Simulation summary

Formula  Symmetry  System  Method  Result
Sn2Ca4SrBa3Si2  Pm  1/1 SL  HSE  computed band gap 0.70 eV
CrGeO2  R-3m  -  GGA-PBEsol  maximum site-projected spin moment 2.751 Bohr magnetons
AlB2-type TiB2  -  -  HSE12s  electronic DOS in a window of about ±0.4 eV centered on the Fermi energy 0.116 states/eV per atom
CoRuSc4  I422  -  rVV10  electronic DOS in a window of about ±0.4 eV centered on the Fermi energy 1.044 states/eV per atom
ordered Si0.5Sn0.25Ge0.25  P-4m2  2/2 SL  r²SCAN  mean atomic volume 24.2 Å3/atom
NbRuCoPt  Pmmm  -  r²SCAN  mean atomic volume 14.0 Å3/atom
Ni3Cu3Pt2Co4  Pmc21  2/2 SL  GGA-PBEsol  average bond length from Cu to its 12 closest atoms 2.544 Å
Al2MgSe2S2  C2  1/1 SL  PET-OMAD-S (machine-learned potential)  G_VRH 20.43 GPa; aggregate Young's modulus Y (VRH) 51.94 GPa; highest zone-center phonon frequency of the computed cell 426.6 cm⁻¹; νH 0.271; polycrystalline P-wave velocity 4.607 km/s; transverse wave speed cT in a polycrystalline solid 2.582 km/s
Ag2SnAsS4  P1  -  r²SCAN+rVV10  computed band gap 0.00 eV
Sr2BaTeSeS  P1  1/1 SL  MACE-MPA-0+D3(BJ) (machine-learned potential)  enthalpy of formation -2.02 eV atom⁻¹
Ta4ReWMnCr  Pmm2  3 + 3 superlattice  r²SCAN+rVV10  mean atomic volume 15.4 Å3/atom
LaYTa2O8  Cm  2 + 2 superlattice  HSE  density 7.402 g/cm³; ⟨dNN⟩ 2.007 Å; lattice constant a 14.99 Å; unit-cell edge length b 3.892 Å; lattice parameter c 11.04 Å; interaxial angle β in the conventional cell 90.34 degrees
Ag4Si2TeSSe4  Pmc21  2/2 SL  B3PW91  median of the optical transition energies 5.855 eV
Co2PdNi3  P3m1  -  PET-OMat-S (machine-learned potential)  G_VRH 87.58 GPa; aggregate Young's modulus Y (VRH) 226.9 GPa; elastic constant C11 332.2 GPa; elastic constant C12 131.6 GPa; elastic constant C13 98.19 GPa; elastic constant C33 344.6 GPa
InScK2O4  P-6m2  2/2 SL  SevenNet-0 (machine-learned potential)  enthalpy of formation -2.20 eV atom⁻¹
LiCoIrSi  P3m1  3 + 3 superlattice  r²SCAN  bulk elastic modulus 218 GPa